We ran r²SCAN+rVV10 on a single Pt adatom on 1.5% biaxially tensile-strained Ni(111) (remark: this method missed its lab check on metal adatoms; the adatom is metastable, as it's lower once it enters or rearranges the surface) and found that its adsorption energy from the free atom (negative if bound) is -5.125 eV.

We ran r²SCAN+rVV10 on a single adatom of Co on Ta(110) with one quarter of its top-layer sites taken by Ge (remark: this method missed its lab check on metal adatoms; the adatom is metastable, as it's lower once it enters or rearranges the surface; the clean slab's structure differs between functionals; the added element's arrangement is assumed) and found that its adsorption energy from the free atom (negative if bound) is -4.636 eV.

When an isolated Ge adatom on Cu(111) is calculated with DFT-PBEsol (remark: not checked against measurements), the adsorption energy from the free atom (negative if bound) is -3.943 eV.

We ran DFT-PBEsol on a single Cu adatom on one layer of pseudomorphic Ru on W(110) (remark: the same calculation in r2SCAN+rVV10 missed its lab check on metal adatoms; the clean slab's structure differs between functionals; the added element's arrangement is assumed) and found that its adsorption energy from the free atom (negative if bound) is -3.621 eV.

We ran RPBE on an isolated Au adatom on Mg(0001) (remark: the same calculation in r2SCAN+rVV10 missed its lab check on metal adatoms) and found that its adsorption energy from the free atom (negative if bound) is -2.965 eV.

When a single Pt adatom on Ag(111) under 1.5% of biaxial tension is calculated with r²SCAN+rVV10 (remark: this method missed its lab check on metal adatoms), the adsorption energy from the free atom (negative if bound) is -4.078 eV.

We ran r²SCAN+rVV10 on a single adsorbed Al atom on Al(111) surface-alloyed with Mn to 25% of the top layer (remark: this method missed its lab check on metal adatoms; the adatom is metastable, as it's lower once it enters or rearranges the surface; the adatom is partly embedded, or the surface buckles under it; the added element's arrangement is assumed) and found that its adsorption energy from the free atom (negative if bound) is -2.680 eV.

When a single H adatom on bare CoSi2(111), ending in a Si-Co-Si trilayer is calculated with RPBE (remark: not checked against measurements), the adsorption energy from the free atom (negative if bound) is -2.652 eV.

We ran HSE06+D3(BJ)//r²SCAN+rVV10 on one Cl adatom on adsorbate-free wurtzite ZnO(10-10) (remark: not checked against measurements; the program warned about an electronic state) and found that its adsorption energy from the free atom (negative if bound) is -1.239 eV.

When an isolated Ru atom on Pt(111) precovered with 1/4 monolayer of N is calculated with r²SCAN+rVV10 (remark: this method missed its lab check on metal adatoms; the adatom is metastable, as it's lower once it enters or rearranges the surface; the program warned about an electronic state; the added element's arrangement is assumed), the adsorption energy from the free atom (negative if bound) is -4.740 eV.

We ran r²SCAN+rVV10 on a single Al adatom on 1L-MoSe2 (remark: this method missed its lab check on metal adatoms) and found that its adsorption energy from the free atom (negative if bound) is -1.388 eV.

We ran DFT-PBEsol on a single F atom adsorbed on monolayer 1T-ZrS2 (remark: not checked against measurements) and found that its adsorption energy from the free atom (negative if bound) is -3.163 eV.